Simulation summary

The (001) face of indium telluride (In2Te) in C2/m (film thickness 12.6 Å) was studied in PBEsol, where its surface energy per unit area equals 0.16 J/m².

Within r2SCAN, the (100) face of barium copper gallium sulfide (BaCu2GaS4) in I-42m (film thickness 15.8 Å) (remark: doubtful: the cell's symmetry or starting geometry may have kept it from a lower structure) is found to have a surface energy per unit area of 0.37 J/m².

The (001) face of Mn5Fe2 intermetallic in C2/c (film thickness 9.4 Å) was studied in PET-OMat-S (machine-learned potential), where its surface energy per unit area equals 2.98 J/m².

When CdO (Fm-3m) is measured, the mean surface energy is 0.5 J/m² (rough surface enthalpy from heat of dissolution of powder, heat of solution calorimetry). the wurtzite cadmium oxide (11-20) surface (film thickness 9.1 Å) was studied in r2SCAN (remark: doubtful: it includes the strain energy of another functional's geometry), where its surface energy per unit area equals 0.96 J/m².

the hafnia (110) surface in C2/m (film thickness 8.9 Å) was studied in MACE-MPA-0+D3(BJ) (machine-learned potential), where its surface energy per unit area equals 0.99 J/m².

Within r2SCAN, the (010) face of scandium indium nitride (ScIn2N3) in Immm (film thickness 11.6 Å) is found to have a surface energy per unit area of 1.02 J/m².

The (100) face of LaPdAgSn2 intermetallic in P4/nmm (film thickness 9.1 Å) was studied in MACE-MPA-0 (machine-learned potential), where its surface energy per unit area equals 0.85 J/m².

The (11-20) face of IrCo3 intermetallic in P-6m2 (film thickness 6.4 Å) was studied in r2SCAN (remark: doubtful: it includes the strain energy of another functional's geometry), where its surface energy per unit area equals 2.50 J/m².

The (100) face of calcium iridium gallium silicide (CaIr2GaSi) in P4/nmm (film thickness 6.2 Å) was studied in PBEsol, where its surface energy per unit area equals 1.66 J/m².

the Hg3SeTe2 (010) surface in Imm2 (film thickness 6.8 Å) was studied in vdW-DF2 (remark: doubtful: it includes the strain energy of another functional's geometry), where its surface energy per unit area equals 0.16 J/m².

Within HSE06, the (010) face of lanthanum palladium gallium silicide (LaPdGa2Si) in Imm2 (film thickness 12.6 Å) (remark: doubtful: it includes the strain energy of another functional's geometry) is found to have a surface energy per unit area of 1.19 J/m².

The (11-20) face of YNi4GaAl2 intermetallic in R-3m (film thickness 4.0 Å) was studied in PBEsol, where its surface energy per unit area equals 1.76 J/m².

The (110) face of Sc2Cu2Sn intermetallic in Cmmm (film thickness 11.8 Å) was studied in HISS (remark: doubtful: it includes the strain energy of another functional's geometry), where its surface energy per unit area equals 1.52 J/m².

Within MACE-MPA-0 (machine-learned potential), the (0001) face of TaCo2Ni intermetallic in R-3m (film thickness 6.2 Å) is found to have a surface energy per unit area of 2.65 J/m².

the D03 Ta3W (110) surface (film thickness 4.6 Å) was studied in PET-OMat-S (machine-learned potential), where its surface energy per unit area equals 2.40 J/m².

Within PBEsol, the (001) face of TiPd2 intermetallic in I4/mmm (film thickness 4.3 Å) is found to have a surface energy per unit area of 2.00 J/m².